Computed values

V$_2$AlC (0001) (P6$_3$/mmc)/MoSe$_2$ (0001) (P6$_3$/mmc) contact | r2SCAN+rVV10 with HSE06 band edges (remark: this method failed a lab check: a barrier's change between two metals on one substrate) | Φ$_{Bn}$ 0.56 eV | Φ$_{Bp}$ 0.85 eV
monolayer InSe on VTe2 | r2SCAN+rVV10 with HSE06 band edges (remark: this method failed a lab check: a barrier's change between two contacts, against spectra) | Φ$_{Bn}$ 0.781 eV | Φ$_{Bp}$ 1.631 eV
LaS (100) (Fm-3m)/Sr$_2$SnS$_4$ (100) (Ama2) contact | r2SCAN+rVV10 with HSE06 band edges (remark: this method failed a lab check: a barrier's change between two metals on one substrate) | Φ$_{Bn}$ 0.38 eV | Φ$_{Bp}$ 3.21 eV
Ni$_2$Si on Si (110), with Pd segregation | r2SCAN with HSE06 band edges (remark: this method failed its lab check) | Φ$_{Bn}$ 0.52 eV | Φ$_{Bp}$ 0.60 eV